Computed values

r2SCAN+rVV10 predicts that C8H6CrS4 (space group P-1) (remark: doubtful) has a c-axis lattice parameter of 11.82 Å.